Calculated properties

* amorphous Ga2O3, Ga atom (bonded to 5 O; 3.23 Å from the defect) at interstitial H (charge +1; as a hydroxyl; nearest metals Ga at 2.4 Å, Ga at 2.5 Å, Ga at 3.0 Å, Ga at 3.1 Å and Ga at 3.2 Å): r²SCAN (remark: such values missed their lab check; a learned potential made the glass) gallium-71 quadrupolar coupling C_Q -7.7 MHz, quadrupole asymmetry parameter η 0.85
* In-Ga-Zn oxide (amorphous, 1:3:6 metal atomic ratio), Zn atom (bonded to 5 O; 3.83 Å from the defect) at an O vacancy with one H 3.6 Å away (charge -1; as H on metal; the missing O was bonded to 4 Zn; the metals nearest to the vacant site are Zn at 1.6 Å, In at 1.6 Å, Zn at 1.9 Å, Zn at 3.3 Å and Zn at 3.5 Å): r²SCAN (remark: such values missed their lab check; a learned potential made the glass; metals trap two of the electrons, and in HSE06 such forms are almost never as stable as charge +1) ⁶⁷Zn quadrupolar coupling constant C_Q 17.1 MHz, quadrupole asymmetry parameter η 0.37
* an extra Pt atom in amorphous Si3N4, mean over cells' lowest sites: HSE06 on r2SCAN geometries (remark: not checked against measurements; a learned potential made the glass; the guest binds to a flaw of the glass in some cells; charge or spin leaves the guest in some cells) ε(-/0) − E$_v$ 3.02 eV
* Ge(100)-(2×1), with one H on each dimer atom, Mg atom (in C5H5Mg; bonded to 5 C, and to Ge of the surface) of the adsorbed product of the step Ge-H* + MgCp2 → Ge-Mg(C5H5)* + CpH, coverage 0.78 per nm²: r2SCAN ΔSCF on r2SCAN+rVV10 geometries (remark: its lab check passed, but had no case like this; its calibration, in a metal, may not carry over; the product may have lower forms) Mg 2p3/2 core ionization energy (relative to the vacuum level of the surface with no adsorbate, calibrated using one experimental peak) 55.36 eV
* 4H-SiC, B–Mg defect pair ($\mathrm{B_{C}}$–$\mathrm{Mg_{Si}}$), on the quasi-cubic site of C and the quasi-cubic site of Si, net spin 1 μB at charge +2 and 2 μB at charge +1: r²SCAN (remark: it has rearranged away from the named sites; one charge is never the lowest (negative U); the same atoms are lower as another defect; such values missed their lab check) free-to-bound emission linewidth at 0 K (electron capture in charge state +2) 0.37 eV, free-to-bound emission linewidth at 0 K (hole capture in charge state +1) 0.33 eV
* CH$_3$CHCH$_3$(ads) → CH$_3$CHCH$_2$(ads) + H(ads) on C54-TiSi$_2$(131) (Si/Ti termination, a < b < c): harmonic transition-state theory on r2SCAN+rVV10//rev-vdW-DF2 (remark: the same calculation in rev-vdW-DF2 missed its lab check on barriers) log10(k$_f$/s⁻¹) at 200 °C 6.3, log10(k$_f$/s⁻¹) at 300 °C 7.6, log10(k$_f$/s⁻¹) at 400 °C 8.5, log10 of the site-normalized backward rate constant in s⁻¹ at unit coverages, 300 °C 8.5
* reaction in water in which HO$_2$⁻ retains its O–O bond while cleaving the Si–N bond of a Si(CH$_3$)$_2$(NH$_2$)-NHSiH$_3$ cluster used to model SiCN, associative pathway, 3 additional explicit waters, etchant concentration 1 mol/L: LC-ωPBE-D3(BJ)/SMD//B3LYP-D4 (remark: this method missed its lab check; the change with temperature is unreliable; ωB97M-V's Si-N barriers are far below those from measured etch rates) log10 of the per-bond transition state theory rate in s⁻¹ at 80 °C in 1 M etchant -0.8
* the gas-phase ion-pair formation e⁻ + Co(CO)2(NO)(PMe3) → Co(CO)(NO)(PMe3)⁻ + CO⁺ + e⁻: ωB97M-V//ωB97X-D3(BJ) (remark: not checked against measurements; spin-contaminated) thermodynamic threshold energy at 0 K 14.76 eV
* bare TiN(100), C atom (in CH3; bonded to 3 H, and to Ti of the surface; one of 2 alike) of the adsorbed product of the step InMe2* → InMe* + Me* (earlier: InMe3 dissociates at its bond to Me), coverage 0.86 per nm²: r2SCAN ΔSCF on r2SCAN+rVV10 geometries (remark: its lab check passed, but had no case like this; the program warned about the relaxation's electronic state; the product may have lower forms) BE(C 1s) relative to the Fermi edge with single-line experimental calibration 283.12 eV
* reaction Sc(Me-amd)Cp2* → Sc(Me-amd)(Cp)* + (Cp)* on Al/Sc-terminated Al3Sc(111) precovered with 10.3 Sc per nm², 2.03 nm² cell, Me-amd: N,N'-dimethylacetamidinate: r2SCAN+rVV10//rev-vdW-DF2 (remark: the same calculation in rev-vdW-DF2 missed its lab check on clean surfaces' barriers; may include the slab's own magnetism; the program warned about an electronic state; an adsorbate's ring lies on the surface, and has nearly left its metal; an adsorbed state may be short-lived; it may split as it lands; the path may rise further; only an estimate, as no saddle converged; the top lies below the separated reactants or products) forward barrier E$_a$,fwd, referenced to the adsorbed reactant -0.06 eV
* Ge at the coincidence interface of Mo(110) with Ti-terminated TiN(111), substituting on the most open Mo site, one solute atom per 0.98 nm², matched at 14:13 surface cells, rotated by 0.8°, TiN strained by 0.2% and -2.7%: r²SCAN (remark: not checked against measurements; an idealized interface, with no sites tried inside the TiN) segregation energy from substitutional solution in bulk molybdenum (negative when the solute is bound) -0.51 eV
* hydroxylated wurtzite ZnO(0001), with 5.6 bridging OH per nm², surface O atom (bonded to 2 Zn, and to Al of the adsorbate; 0.2 Å above the adsorbate-free surface's top heavy atom) beside the adsorbed product of the step O-H* + AlMe2(OiPr) → O-AlMe(OiPr)* + CH4, coverage 0.92 per nm²: r2SCAN ΔSCF on r2SCAN+rVV10 geometries (remark: its lab check passed, but had no case like this; the slab has an unscreened polarization field; the slab's own field lowers the top's lines by roughly 0.2 eV against the substrate's; the product may have lower forms) O 1s core ionization energy (relative to the vacuum level of the surface with no adsorbate, calibrated using one experimental peak) 532.40 eV, XPS chemical shift of O 1s from the substrate component -0.87 eV, O 1s XPS shift due to initial-state effects, measured from the substrate's own peak -1.26 eV
* monoclinic HfO2 (space group P21/c), Ta on Hf's site next to interstitial N, in its lowest form at each charge: r²SCAN (remark: not checked against measurements) lowest eigenvalue of the elastic dipole tensor in charge state 0 (positive for lattice expansion) -2.8 eV, second-largest principal component of the elastic dipole tensor for charge state 0 (positive if the defect expands the lattice) 4.3 eV, elastic dipole tensor, max. principal value (q = 0, > 0 for expansion) 9.9 eV
* otherwise H-covered Si(110), band of the Si-H stretch of SiH bonded to three Si (2 modes per cell) beside the reacting site before the step PH3(g) → PH2* + H* (at two bonded surface atoms (bare Ge and bare Ge)), 1.3 nm² cell: PBEsol intensity-weighted mean harmonic frequency 2078 cm^-1
* MgO (space group Fm-3m), Ge on Mg's site, charge +1, spin 1/2, about Oh symmetry: PBEsol on HSE06 geometries (remark: this charge is never the stable one) total spin population on the Ge atoms 0.32 electrons, total spin population on the Mg atoms 0.07 electrons, total spin population on the O atoms 0.60 electrons
* pristine tungsten (110) substrate, surface W atom (bonded to 10 W, and to N of the adsorbate; 0.1 Å above the adsorbate-free surface's top heavy atom) beside intact adsorbed BuNH2, adsorption density 0.88 nm⁻²: r2SCAN ΔSCF on r2SCAN+rVV10 geometries (remark: its lab check passed, but had no case like this) BE(W 4f7/2) relative to the Fermi edge with single-line experimental calibration 31.32 eV, XPS chemical shift of W 4f7/2 from the substrate component -0.07 eV, W 4f7/2 XPS shift due to initial-state effects, measured from the substrate's own peak 0.10 eV, ΔBE_final(W 4f7/2) vs. substrate peak -0.17 eV
* V_O defect in the interface region of a-La$_2$O$_3$ on a-SiO$_2$, within non-crystalline SiO$_2$, 1.6 Å from interface no. 1: TASK (remark: one site in one model; the defect moves or rebonds away from this site; the same calculation in HSE06 missed its lab check) ε(+2/0) − E$_{VBM}$, a-La$_2$O$_3$ 2.40 eV
* InGaZnO$_4$ (space group P2/m), Si–vacancy defect pair ($\mathrm{Si_{Ga}}$–$\mathrm{V_{In}}$), cation-ordered structure, In site coordinated by 6 O, average distance 2.19 Å, total magnetic moment 2 μB for q = +2 and 1 μB for q = +1: r²SCAN (remark: the same atoms are lower as another defect; one vibration describes it poorly; such barriers missed their lab check, and real ones can be far lower) classical barrier to electron trapping by the defect in charge state +2, from configuration-coordinate curves 0.01 eV
* Si dangling bond (backed by three O) with As in place of the Si near the interface of SiO2 on Si0.5Ge0.5(001) strained to Si, within non-crystalline SiO$_2$, 3.2 Å from interface no. 2: HSE06 (remark: one site in one model) integrated spin density in charge state 0 0.00 Bohr magnetons, As–O bond length, the shortest bond of the As atom, in charge state 0 1.759 Å, IAO partial charge on As (charge state 0) 1.35 e
* GaSb:C (F-43m, [C] = 1.1×10²¹ cm⁻³, 6.25% of the Sb sublattice), without spin-orbit coupling, r2SCAN+rVV10 cell size and shape kept as before doping, periodically spaced neutral dopants: TASK on r2SCAN geometries (remark: not checked against measurements) free holes per dopant 1
* HfO$_2$/GaN(0001) interface with a nearby oxygen vacancy, 4.8 Å into the amorphous HfO2 from interface 1, the Ga face, (0001), of GaN against HfO2, total charge +1, reaction: H in the O vacancy → the vacancy + H on a nearby anion: r2SCAN + transition-state theory with a kT/h prefactor (remark: one path at one site in one model; a higher saddle may be missing; not checked against measurements) base-10 logarithm of the zero-point-corrected forward rate in s⁻¹ at 125 °C -22.3, base-10 logarithm of the zero-point-corrected forward rate in s⁻¹ at 400 °C -7.7, log10 k$_r$ (s⁻¹, ZPE-corrected, T = 125 °C) 6.1, log10 k$_r$ (s⁻¹, ZPE-corrected, T = 400 °C) 9.1
* hexagonal GaN, Mn–Sc defect pair ($\mathrm{Mn_{Ga}}$–$\mathrm{Sc_{Ga}}$), charge +1, spin 3/2, about Cs symmetry, nucleus: Ga with 4 N at 1.93 to 1.98 Å, 3.25 Å from the atom with the most spin, mean of 2 alike: HSE06 (remark: the isotropic part lacks core polarization) isotropic hyperfine parameter a(⁶⁹Ga) 10.7 MHz, ⁶⁹Ga anisotropic hyperfine parameter b (A∥ = a + 2b) 0.63 MHz
* Mo(N(CH$_3$)$_2$)3(SiH$_3$) + SiH$_3$N(CH$_3$)$_2$ product channel of the gas-phase Mo(N(CH$_3$)$_2$)4 + Si$_2$H$_6$ reaction: ωB97X-D3(BJ) newly formed Si–N bond distance in product 2 1.72 Å, Mayer bond index for the Si-N bond formed in the second product 1.11, Hirshfeld (stockholder) charge on the second product's Si atom 0.34 e
* HfSiO$_4$ (space group I4$_1$/amd), Si–Y defect pair ($\mathrm{Si_{Hf}}$–$\mathrm{Y_{Hf}}$), charge -2, spin 1/2, about C1 symmetry, nucleus: Si with 3 O at 1.70 to 1.75 Å, part of the defect and with the most spin: HSE06 net spin within the atom's Voronoi cell 0.627 electrons, N$_s$↑ − N$_s$↓ in the atom's PAW sphere 0.257 electrons, p contribution to the site's PAW-sphere spin magnetisation 0.157 electrons, N$_d$↑ − N$_d$↓ in the atom's PAW sphere 0.003 electrons
* In-Ga-Zn oxide (amorphous, 1:4:1 metal atomic ratio), In atom (bonded to 5 O; to 6 O without the defect; 2.35 Å from the defect) at an O vacancy (charge +2; the missing O was bonded to 1 In, 2 Ga and 1 Zn; nearest metals Ga at 1.9 Å, Zn at 2.2 Å, In at 2.3 Å, Ga at 2.4 Å and Ga at 3.5 Å): HSE06 on r2SCAN geometries (remark: such values missed their lab check, which had only other elements; a learned potential made the glass; includes a lasting rearrangement of the glass) ¹¹⁵In C_Q 98 MHz
* hexagonal BN, C–H defect pair ($\mathrm{C_{B}}$–$\mathrm{H_{i}}$), at the measured lattice, charge +1, spin 1/2, about C3v symmetry, nucleus: N with 3 B at 1.43 to 1.46 Å, 3.23 Å from the atom with the most spin, mean of 3 alike: r2SCAN on HSE06 geometries (remark: this charge is never the stable one) e²Qq/h (¹⁴N) -0.13 MHz, net spin within the atom's Voronoi cell 0.034 electrons
* amorphous SiO$_2$ with a surface OH density of 4.1 nm⁻², band of the N-C stretch of CH2 bonded to C and N (mixed with the N-C stretch of CH3 bonded to N; the higher in wavenumber of 2 such; one mode per cell) at the reacting site before the step (O)2Hf(NEtMe)2* + H2O → (O)2Hf(NEtMe)(OH)* + HNEtMe (earlier: Hf(NEtMe)4 binds at O-H and loses NEtMe as HNEtMe, then the grafted group loses NEtMe as HNEtMe to another O-H), A$_{cell}$ = 1.5 nm²: rev-vdW-DF2 (remark: not checked against measurements; one small patch, and a learned potential made the glass) surface-normal component of the infrared intensity per cell 2.3 km/mol
* rutile GeO$_2$, N–vacancy defect pair ($\mathrm{N_{O}}$–$\mathrm{V_{O}}$), charge +1, nearly C2v symmetry, local vibrational mode: the only one: r²SCAN (remark: its lab check passed, but had no case like this) change in harmonic vibrational frequency on ¹⁵N labelling of the ¹⁴N atom of the defect -27.0 cm^-1
* β-Si$_3$N$_4$(0001) with 6.0 NH$_2$/nm² and 6.0 NH/nm², gain peak (mostly the N-H stretch of hydrogen-bonded NH bonded to two Si) in the infrared difference spectrum (after less before, reacting groups only, field normal to the surface, 20 cm-1 line width) of the step N-H* + HfBr4 → N-HfBr3* + HBr, A$_{cell}$ = 1.5 nm²: r2SCAN+rVV10 (remark: such values missed their lab check in r2SCAN+rVV10; the product may have lower forms) harmonic normal-mode frequency 3105 cm^-1
* amorphous In-Zn mixed oxide with a molar In-to-Zn ratio of 5:1, In atom (bonded to 5 O at 2.03 to 2.39 Å), quenched, defect-free, sample ID 5: r2SCAN with semicore states (remark: such values missed their lab check, which had only other elements; a learned potential made the glass; the sign means little, as η is near 1) ¹¹⁵In C_Q -343 MHz
* reaction MoCp(CO)2(NO)* → Mo(cyclo[CCHCHCHCH])(CO)2(NO)* + H* on Mo(110) precovered with 9.1 CO per nm², lateral cell area: 1.75 nm²: rev-vdW-DF2 (remark: this method missed its lab check on clean surfaces' barriers; an adsorbed state may be short-lived; the barrier may be too high, as the path starts above the reactants' lowest state; the layer rearranges into a higher form than its reference, and a lower one may exist) forward barrier E$_a$,fwd, referenced to the adsorbed reactant 2.71 eV
* polar orthorhombic (Pca21) Hf0.5Zr0.5O2 with Ca on 3.12% of the cation sites and Ta on 6.25% of the cation sites, stress-free, one quasi-random Zr15Hf14Ta2CaO64 cell: r2SCAN+rVV10 (remark: not checked against measurements) direction-averaged optical permittivity 4.92